Calculated properties

elementary silicon diffusion step along the O–Si⁴⁺–O linkage in model A of the Si(001)–SiO₂ boundary (around site 17, Si–O–Si = 142° and 165°) by DFT-HSE06 → energy barrier for the hop 1.20 eV
Ga moving along the O-Si⁴⁺-O linkage at the boundary of SiO₂ with (110)-oriented silicon (structure E, system charge +1, around site 18, 146° and 124° Si-O-Si bridges) by r2SCAN (VASP, on a learned potential's structure, spin orbit: False) → defect formation energy relative to the atom in c-Si and an equally charged host 2.78 eV
a (11-21) grain boundary in Ru with C in hole 1 by r2SCAN (VASP, on a learned potential's structure, cutoff ev: 450, grain ang: 14, mesh ang: 32, relaxed ang: 10, semicore: True) → grain boundary segregation energy per defect -0.56 eV, grain boundary energy 0.59 J/m2
Se for Si in plane 2 (site 1, with 4 Si as neighbours) at a contact of amorphous Ti0.50Si0.50 on Si, sample 19 by a tunnelling model on HSE06 with spin–orbit coupling → log₁₀(ρc in Ω·cm²) -9.27